Simulation summary

LAK on r²SCAN geometries predicts that an O atom (of a hydroxyl; neighbours In at 2.12 Å (which has 5 O), Zn at 2.19 Å (5 O), In at 2.32 Å (5 O); H at 0.967 Å; 0.97 Å from the defect) at interstitial H (charge -1; as a hydroxyl; nearest metals Zn at 2.4 Å, In at 2.7 Å, Zn at 2.8 Å, In at 2.9 Å and In at 2.9 Å) in a-InGaZnO<sub>4</sub> at a low density of 5.24 g/cm³ (remark: such values missed their lab check; a learned potential made the glass; it may ionize in a larger cell; metals trap two of the electrons, and in HSE06 such forms are almost never as stable as charge +1) has a ¹⁷O QCC (C_Q) of -6.86 MHz and an EFG asymmetry parameter η of 0.56.